Simulation summary

Within r2SCAN, WMnB in C2/m, #12 is found to have a magnetic moment of 0.00 μ_B/atom.
12442-type KCa<sub>2</sub>Fe<sub>4</sub>As<sub>4</sub>F<sub>2</sub> was studied in r2SCAN, where its max. atomic-sphere spin moment m<sub>s</sub> equals 2.88 μ_B and its energy of the lowest competing magnetic order relative to the lowest altermagnetic order equals -99 meV per magnetic atom.
Ca<sub>4</sub>Al<sub>5</sub> in P6<sub>3</sub>/mmc, #194 was studied in r2SCAN, where its product of resistivity and electron mean free path along the least favourable axis equals 27.7 ×10⁻¹⁶ Ω m².
Within r2SCAN+rVV10, Tl<sub>5</sub>At<sub>2</sub>F<sub>3</sub> in C2/m, #12 is found to have a hole effective mass m<sub>h</sub>* at 7° from the (100) normal of 0.27 m_0, a hole effective mass along b of 0.61 m_0 and a hole effective mass at 7 degrees from the crystallographic c direction of 1.6 m_0.